First-principles data

HfZrO4 (Pc), La on Hf's site next to a vacancy of O, polar orthorhombic phase, Hf and Zr in alternate (001) planes, charge -2, spin 1/2, on the O site with 2 Hf and 1 Zr at a mean 2.11 Å, about C1 symmetry, nucleus: Zr with 7 O at 2.04 to 2.33 Å, 6.19 Å from the atom with the most spin by DD-PBE0 on HSE06 geometries (remark: not checked against measurements) → quadrupolar coupling constant of ⁹¹Zr 35.8 MHz
bare Ir(111), ordered monolayer of the amine C4H11N (R-NH2 → RNH2*, R = butyl), 5.24 molecules per nm², 1 per cell by rev-vdW-DF2 (remark: this kind of calculation missed its lab check; such tilts were far too large) → θ<sub>tilt</sub> of the chains (vs surface normal) 11 deg
amorphous Ga-Zn oxide (Ga:Zn = 2:1), Ga atom (bonded to 4 O; 2.69 Å from the defect) at an O vacancy with one H 2.3 Å away (charge -1; as H on metal; the missing O was bonded to 2 Ga and 1 Zn; the metals nearest to the vacant site are Zn at 1.2 Å, Ga at 1.7 Å, Ga at 2.5 Å, Ga at 3.0 Å and Ga at 3.1 Å) by LAK on r2SCAN geometries (remark: such values missed their lab check; a learned potential made the glass; metals trap two of the electrons) → nuclear quadrupole coupling constant C_Q of ⁷¹Ga -16.0 MHz
GaAlAs<sub>2</sub>:Zn (P-4m2, [Zn] = 6.8×10²⁰ cm⁻³, 6.25% of Ga sites), long-range-ordered alloy, regularly spaced neutral dopants, constrained to the pristine r2SCAN cell, no SO coupling by TASK on r2SCAN geometries (remark: not checked against measurements) → penetration of the Fermi level into the valence band of the impurity-free host with as many holes in a uniform negative background 0.192 eV
IrCl3 adsorbed on Si-terminated IrSi(011) (b < a < c) precovered with 19.1 Ir nm⁻², 1.57 nm² cell by optB88-vdW//rev-vdW-DF2 (remark: the same calculation in rev-vdW-DF2 missed its lab check on clean surfaces; the surface itself rearranges; an adsorbed state may be short-lived; it may split as it lands) → adsorption energy E<sub>ads</sub> (negative = bound) -5.99 eV
a-In-Ga-O (cation ratio In:Ga = 1:5), O atom (bonded to 1 In and 2 Ga; 3.25 Å from the defect) at interstitial H (charge +1; as a hydroxyl; nearest metals Ga at 2.4 Å, In at 2.6 Å, Ga at 2.7 Å, Ga at 2.9 Å and Ga at 3.0 Å) by HSE06 on r2SCAN geometries (remark: such values missed their lab check; a learned potential made the glass) → ¹⁷O quadrupolar coupling constant C_Q 5.33 MHz
Ta at the coincidence interface of Ru(0001) with N-terminated WC-type TaN(0001), substituting on the most open Ru site, one solute atom per 1.01 nm², matched at 16:13 surface cells, rotated by 13.9°, TaN strained by 2.2% and 2.2% by DFT-r2SCAN (remark: not checked against measurements; an idealized interface, with no sites tried inside the TaN) → energy change on moving the solute from a substitutional site in bulk Ru to the segregation site -0.36 eV
GaN (gallium mononitride), (P<sub>N</sub> + F<sub>i</sub>) complex, total spin moment of 1 μB in the 0 charge state and 0 μB in the -1 charge state by DD-r2SCAN (remark: one charge is never the lowest (negative U); such values missed their lab check) → reorganisation energy λ for q = 0, starting at the q = -1 equilibrium geometry 0.70 eV, Huang–Rhys factor in charge state 0, starting from the geometry of charge state -1 18, ħΩ (charge 0, 0/-1 configuration coordinate) 33 meV, reorganisation energy λ for q = -1, starting at the q = 0 equilibrium geometry 0.99 eV, Huang–Rhys factor in charge state -1, starting from the geometry of charge state 0 23, ħΩ (charge -1, 0/-1 configuration coordinate) 40 meV
a-Ga-Zn-O (cation ratio Ga:Zn = 1:1), Zn atom (bonded to 4 O at 1.91 to 2.11 Å), quenched sample no. 6, free of defects by HSE06 on r2SCAN geometries (remark: such values missed their lab check; a learned potential made the glass) → ⁶⁷Zn NQCC (C_Q) -15.9 MHz
CdTe (space group F-43m) doped with 2.3×10²⁰ cm⁻³ P occupying 1.56% of the Te sublattice, periodically repeated neutral impurity, at the pure host's r2SCAN+rVV10 lattice constants, SOC not included by TASK on r2SCAN geometries (remark: not checked against measurements) → penetration of the Fermi level into the valence band 0.078 eV, depth of the Fermi level below the CBM 2.034 eV
one-electron reduction of aqueous [WOCl<sub>2</sub>(OH)<sub>2</sub>(H<sub>2</sub>O)]⁻, with uptake of one H⁺, to [WCl<sub>2</sub>(OH)<sub>3</sub>(H<sub>2</sub>O)]⁻ by PBE0-D3(BJ)/SMD//B3LYP-D4 with 12 explicit outer waters (remark: the method's mean absolute error on like measurements is 0.19 V) → standard potential E° vs. SHE -0.49 V
β-trisilicon tetranitride (#176), (Va<sub>N</sub> + H<sub>i</sub>) complex, nitrogen site having 3 silicon neighbours, mean distance 1.74 Å, excess of spin-up over spin-down worth 0 μB at charge 0 and 1 μB at charge -1, charge 0 relaxed to a metastable form by HISS (remark: one charge is never the lowest (negative U); such values missed their lab check) → reorganisation energy λ for q = 0, starting at the q = -1 equilibrium geometry 1.61 eV, reorganisation energy λ for q = -1, starting at the q = 0 equilibrium geometry 1.46 eV
a-InGaZnO (In:Ga:Zn = 3:1:1), Ga atom (bonded to 5 O; 3.56 Å from the defect) at interstitial H (charge -1; as H on metal; nearest metals In at 1.8 Å, In at 2.3 Å, In at 2.7 Å, In at 3.0 Å and Ga at 3.2 Å) by LAK on r2SCAN geometries (remark: such values missed their lab check; a learned potential made the glass; usually not the lowest form at this charge) → nuclear quadrupole coupling constant C_Q of ⁷¹Ga -23.6 MHz
AlN (aluminium nitride), (Zr<sub>Al</sub> + H<sub>i</sub>) complex, q = -1, point group Cs by RPBE at r2SCAN's lattice → mean separation of the defect's hydrogen atom from 2 neighbouring aluminum atoms 1.781 Å
NiSi<sub>2</sub> (nickel disilicide) (#225), Os<sub>Si</sub> by PBEsol on r2SCAN geometries (remark: not checked against measurements) → Os impurity formation energy, referenced to bulk Os and bulk Si 0.75 eV
Si diffusion along the Σ19 (116)[1-10] symmetric tilt grain boundary in bcc W by DFT-PBEsol (remark: the same calculation in r2SCAN missed its lab check) → solute segregation energy from the preferred site in bulk tungsten (negative for binding) -2.06 eV
oxygen vacancy in amorphous mixed In–Sn oxide, metal ratio In:Sn = 9:1, mean value over the sites by HSE06 (relaxed in HSE06) (remark: a learned potential made the glass; not checked against measurements; the RPA puts such levels lower in energy; some of its traps are shallow in r2SCAN, and may ionise in a larger cell; leaves out sites that trap nothing; at some sites another trap is over 1 eV lower) → transition level ε(2+/0) measured down from the CBM -0.93 eV, +2/0 defect level depth below the conduction band edge (positive = below E<sub>C</sub>), after any hop to a lower-energy site in each charge state -1.07 eV
amorphous TiO2, reaction Ti-O + H2S → Ti-SH + H-O of one molecule with one Ti-O bond, at one 1.96 Å bond picked as typical, with the attacked Ti bonded to 6 O, and the leaving O to 3 Ti at angles of 99° and 102° to the bond by rev-vdW-DF2 on r2SCAN+rVV10 geometries (remark: barely checked against measurements; a learned potential made the glass; other bonds change too; probably about 0.2 eV too low, to judge by coupled cluster on molecules; the search is unsure in glasses with a metal; the attacked bond doesn't fully break) → energy of the activated complex relative to the free gas and the bare glass 3.27 eV, E<sub>a</sub> (from the molecule's lowest state next to the bond) 0.75 eV
zinc blende GaN with Sr on 8.33% of the cation sites and Ge on 8.33% of the cation sites, stress-free, one quasi-random Ga40Sr4Ge4N48 cell by r2SCAN+rVV10 (remark: not checked against measurements) → a-axis lattice constant 4.567 Å
the transition state of the gas-phase silylation Al(CH3)2Cl + Si2Cl6 → Al(SiCl3)(CH3)2 + SiCl4, singlet path by ωB97X-D3(BJ) → magnitude of ν<sub>imag</sub> 135 cm-1, r(Al–Cl) for the extra bond linking the two reactants 2.42 Å, MBO(Al–Cl) for the additional bond between reactants 1 and 2 0.47, Hirshfeld group charge Q of the atoms originating from the first reactant 0.07 e
otherwise bare GaP(001)-(2×4) with surface heterodimers, reaction AsH3(g) + CH3* → AsH2* + CH4(g) (exchange with a surface group; the molecule's H atom bonds to the surface group's C atom, and the rest of the molecule stays on the surface) at a surface Ga atom, adjacent P-H group, surface supercell of 2.36 nm² by transition-state theory on HSE06-D3(BJ)//r2SCAN+rVV10 (remark: not checked against measurements; the barrier may be largely the molecule's release from another site) → base-10 logarithm of the per-site rate (s⁻¹, per free site) of barrier crossing from the gas at 1 Torr and 400 °C -5.9, base-10 logarithm of the per-site rate (s⁻¹, per free site) of barrier crossing from the gas at 1 Torr and 550 °C -4.4, base-10 logarithm of the per-site rate (s⁻¹, per free site) of barrier crossing from the gas at 1 Torr and 700 °C -3.4, log10 of the rate constant in s⁻¹ from the adsorbed state at 400 °C -0.8, log10 of the rate constant in s⁻¹ from the adsorbed state at 550 °C 1.4, log10 of the rate constant in s⁻¹ from the adsorbed state at 700 °C 3.0
H-Ge(100) surface (2×1, 1 H on each dimer atom), etch step (*Ge)GeCl3 → *GeCl + GeCl2(g) (GeCl2 leaving; once the site has reacted with 2 HCl), 1.28 nm² supercell by transition-state theory on RPBE//r2SCAN+rVV10 (remark: r2SCAN+rVV10 missed its lab check on barriers) → log10 of the barrier-crossing rate constant in s⁻¹ at 25 °C 3.1, log10 of the barrier-crossing rate constant in s⁻¹ at 250 °C 7.5, log10 of the barrier-crossing rate constant in s⁻¹ at 600 °C 9.9
NH/TiN(111) (1 ML, bulk-continuation N sites), C atom (bonded to 3 F and C; C-F 1.34 to 1.37 Å, C-C 1.49 Å) of intact adsorbed hexafluoroacetylacetone (enol), at a coverage of 1.08/nm² by r2SCAN on r2SCAN+rVV10 geometries (remark: an idealized termination; a bond of the surface opens) → ground-state QTAIM charge of C 1.79 e, final-state Bader charge of C, including the core-hole charge 0.72 e, Bader electrons gained by the adsorbate upon core-hole creation (overestimates the charge transfer) 0.64
formation of cyclo[CH<sub>2</sub>CH<sub>2</sub>CH<sub>2</sub>CH<sub>2</sub>CH<sub>2</sub>CH<sub>2</sub>CHCH]* and H* from cyclo[CH<sub>2</sub>CH<sub>2</sub>CH<sub>2</sub>CH<sub>2</sub>CH<sub>2</sub>CH<sub>2</sub>CH<sub>2</sub>CH]* on the Pt(111) facet by r2SCAN+rVV10//rev-vdW-DF2 (remark: not checked against measurements) → reaction energy with each species adsorbed separately -0.56 eV